Calculated properties

W2ReS3Se3 (Cm) was studied in LDA, where its DOS near EF (about ±0.2 eV) equals 0.506 states/eV per atom.
orthorhombic GeSiC (Ima2) was studied in GGA-PBEsol, where its DOS near EF (about ±0.2 eV) equals 0.396 states/eV per atom.
Within PBEsol+DMFT, orthorhombic Cu₂SrO₃ (Cmmm) is found to have a calculated band gap Eg of 1.3 eV.
monoclinic CoFeY₂Ge₄ (C2) (chemically ordered, Amm2) was studied in GGA-PBEsol, where its DOS near EF (about ±0.4 eV) equals 0.740 states/eV per atom.
triclinic Nb₂PtS₆ (P1̄) (chemically ordered, P1̄) was studied in r2SCAN+D3(BJ), where its mean atomic volume equals 19 Å³ per atom.
Within GGA-PBEsol, rhombohedral IrInF₆ (R3̄) is found to have a calculated direct gap Eg,dir of 1.509 eV.
Within GGA-PBEsol, rhombohedral Al₅P₂AsSb₂ (R3m) (R3m-type order, 21% pairs of dissimilar atoms) is found to have an E_form of -0.3 eV/atom.
monoclinic ZrHfMg₂N₄ (P2/m) (+2% (001) biaxial strain, out-of-plane dimension fixed) was studied in HSE (remark: doubtful), where its average electron effective mass equals 0.37 m_e.